DFT results

Calculations on Ga1 O4 Ta1 in Pmc21 with DFT-PBE yield a hole mass (harmonic mean over directions) of 2.471 m_e.